Calculated properties

the gas-phase abstraction Ir(acac)(CO)2 + O → Ir(CH3C(O)CHC(CH2)O)(CO)2 + OH (acac: acetylacetonate) was studied in ωB97X-D3(BJ), where its Hirshfeld partial charge on the Ir atom of the first product equals 0.09 e, its r(O–H) for the bond formed in the second product equals 0.98 Å, its Mayer bond order of the new O-H bond in the second product equals 0.99 and its charge on the oxygen centre in the second product by Hirshfeld partitioning equals -0.17 e.